Computed values

a-SiO₂ (4.1 OH/nm²), O atom (in a molecule with no bond to the surface; bonded to H and C; donating an H bond to O) of intact adsorbed acetylacetone (enol), coverage 0.69 per nm²
functional: r²SCAN on r²SCAN+rVV10 geometries
remark: one small patch, and a learned potential made the glass; the surface is metastable, as it has a lower form
Bader effective charge of oxygen in the ground state: -1.25 e
Bader charge on O in the core-hole state, including the charge of the hole: -0.74 e
change in adsorbate Bader electron population from the ground state to the core-hole state (overestimates electron transfer): 0.07

4H-carborundum (P6₃mc), point defect Pt_C, on the 2a site with 4 Si neighbours at a mean 1.89 Å, with the pure elements as reservoirs
functional: rev-vdW-DF2 with HSE06 band edges
remark: not converged with the cell's size; not checked against measurements
defect formation energy at mid-gap: 4.05 eV
ground-state defect charge for E_F − E_V = E_g/2: 2 e

Ge-substituted β-Ga₂O₃ (C2/m, Ge on Ga sites, Ge/(Ge+Ga) = 8.33 at.%, 3.2×10²¹ cm⁻³), periodic array of neutral dopants, site beside 4 O, at the undoped r2SCAN lattice, site symmetry m, no spin-orbit coupling
functional: r2SCAN
remark: the same calculation in HSE06 missed its lab check; another form is close in energy, and other methods may prefer it
m*_opt along a (rigid-band model of the undoped host at the same electron density): 0.625 m0
m*_opt along b (rigid-band model of the undoped host at the same electron density): 0.583 m0
rigid-band optical effective mass of the undoped host along c* at the same electron density: 0.574 m0

AlI adsorbate on γ-phase TiAl(110) with Al termination
functional: rev-vdW-DF2
remark: this method missed its lab check
adsorption energy, with more negative values meaning stronger binding: -2.47 eV
ΔE_f (vs. Al(s), HI(g), H₂(g)): -1.97 eV